| Crystal | Space group | Method | Remark | Incompressibility [GPa] |
|---|---|---|---|---|
| triclinic BeMgGe$_2$As$_3$P | P1 | PBEsol | - | 68 |
| triclinic NbTaLi$_2$O$_6$ | P1 | MACE-MPA-0 (machine-learned potential) | - | 68 |
| tetragonal Sc$_2$CuLiTe$_4$ | I$\bar{4}$2m | SevenNet-0 (machine-learned potential) | - | 35 |
| orthorhombic Al$_2$Ga$_3$As$_4$Sb | Imm2 | PET-OMat-S (machine-learned potential) | - | 58 |
| tetragonal GaHg$_2$AgS$_4$ | I$\bar{4}$2m | LDA | - | 71 |
| tetragonal RaAg$_2$SiS$_4$ | I$\bar{4}$2m | PET-MAD-S 1.6 (machine-learned potential) | - | 49 |
| tetragonal AlInZr$_2$ | P4/mmm | PBEsol | - | 107 |
| In2Ga2AlSb5 | I-4m2 | PBEsol | - | 48 |
| tetragonal Mg$_2$AsCl | P4/mmm | vdW-DF2 | - | 40 |
| tetragonal Ga$_4$PAsSb$_2$ | P$\bar{4}$m2 | SevenNet-l3i5 (machine-learned potential) | - | 54 |
| tetragonal AlTiSc$_2$O | P4/mmm | PBEsol | - | 124 |
| trigonal Cd$_3$MgSeTe$_3$ | P3m1 | PBEsol+D3(BJ) | - | 47 |
| ScCuAg2 | P4mm | SevenNet-0 (machine-learned potential) | - | 88 |
| monoclinic CaBa$_3$P$_4$As$_4$ | Cm | r2SCAN | doubtful: it relaxed to a cell whose proportions differ from the given one's by over 8% | 45 |
| rhombohedral V$_2$TaC$_2$ | R$\bar{3}$m | SevenNet-0 (machine-learned potential) | - | 230 |
| Mg2HgZnS4 | R3m | PBEsol | - | 62 |
| orthorhombic Zn$_3$MgSe$_2$Te$_2$ | Amm2 | PET-OMAD-S (machine-learned potential) | - | 50 |
| Sc4SbAs3 | Pm-3m | PBEsol | - | 85 |
| tetragonal Ag$_2$RuZr | P4/mmm | PBEsol | - | 167 |
| tetragonal LaPtGe$_2$Sn | I4mm | HSE06 | - | 97 |
| La2SeSO6Cl2 | Pm | PBEsol | - | 40 |
| rhombohedral ZnMgSeTe | R3m | PBEsol | - | 49 |
| SnP | I4mm | PET-OMAD-S (machine-learned potential) | - | 57 |
| CsLaSeTe | R3m | PET-OMAD-S (machine-learned potential) | - | 29 |
| cubic Mg$_2$Ca$_6$C | Fm$\bar{3}$m | PET-OMAD-S (machine-learned potential) | - | 24 |
| B33 PdZr | - | PET-OMAD-S (machine-learned potential) | - | 135 |
| tetragonal ZnNa$_2$SiS$_4$ | I$\bar{4}$ | PET-OMAD-S (machine-learned potential) | - | 36 |
| rhombohedral Co$_2$MnLa | R$\bar{3}$m | PBEsol | - | 98 |
| triclinic GaTlCl$_3$F$_3$ | P1 | PBEsol | - | 22 |
| tetragonal Ag$_2$BC$_2$ | I4/mmm | HSE06 | - | 58 |
| orthorhombic AuPdRhZr | Pmmm | HSE06 | - | 197 |
| trigonal Mo$_5$Ta$_4$ | P$\bar{3}$m1 | EAM (force field) | - | 226 |